Computed values

r2SCAN+U gives LiNbO3-type lead nickelate a computed hydrostatic band-gap deformation potential (∂Eg/∂ ln V) of 0.51 eV, a band gap pressure coefficient of -3.5 meV per GPa, a computed derivative of the smallest direct bandgap with respect to ln V of 0.07 eV and an increase in the magnetic moments when the cell volume grows by 1% of 0.10 %.
r2SCAN, initial state alone gives CaGe (Cmcm) (element: Ca) an average Ca 2p3/2 binding energy in the initial-state approximation of 345.41 eV and a range of initial-state Ca 2p3/2 binding energies across sites of 0.00 eV.
r2SCAN+U gives TlCa5Co2(SeO3)8 (P2/c) (remark: the magnetic order is undecided) a largest atom-resolved magnetic moment of 2.51 Bohr magnetons, a magnetic polarization J of 0.12 T and an energetic preference for ferromagnetism over the lowest-lying alternative ordering of 0.0 meV per magnetic atom.
DFT-r2SCAN gives ScTi₃Sn₇SbO₁₆ (C2/m) an incompressibility of 66 GPa.
DFT-r2SCAN gives LiAgAl₂TiSi₃O₁₂ (P2₁) a cell volume per atom of 11.2 A^3/atom.
DFT-r2SCAN predicts that ThMo₄Ge₂ (Pnnm) has a ΔEf of -0.25 eV/atom.
DFT (LDA) gives Ba5Hf12N18 (P-31m) a cell volume per atom of 13.8 A^3/atom.
DFT-r2SCAN predicts that CaPtSiO₅ (C2/c) has a magnetic moment per atom of 0.00 μ_B/atom.